First-principles data

Formula & Space group & Method & Remark & Result \\
\hline
ordered GeS0.25Te0.75 & C2/m, #12 & PET-OMat-S (machine-learned potential) & - & arithmetic mean of the Voigt and Reuss shear moduli 30.30 GPa; VRH Young's modulus 75.06 GPa; Voigt-Reuss-Hill Poisson ratio ν_VRH 0.238; polycrystalline longitudinal sound velocity 3.903 km/s; shear sound speed (polycrystalline) 2.287 km/s; θD from the mean sound velocity 257.3 K \\
Sc2CS & R3m & PBEsol on HSE06 bands + spin-orbit coupling & doubtful & spherically averaged electron mobility μn (300 K) 421.0 cm²/Vs; 300 K electron mobility parallel to the basal plane 521.6 cm²/Vs; directionally averaged electron mobility in the plane of the applied strain at T = 300 K 521.6 cm²/Vs; directionally averaged hole mobility at 300 K 112.6 cm²/Vs; basal-plane hole mobility at 300 K 70.65 cm²/Vs; hole mobility μh along [001] at 300 K 196.5 cm²/Vs \\
Zr4AuGe & I422, #97 & PET-OMAD-S (machine-learned potential) & - & wavenumber of the lowest-lying optical phonon at the Brillouin zone centre (negative if imaginary) 74.80 1/cm \\
In4GaSb5 & R3m & PET-MAD-S 1.6 (machine-learned potential) & - & mean atomic volume 33.8 Å³/atom \\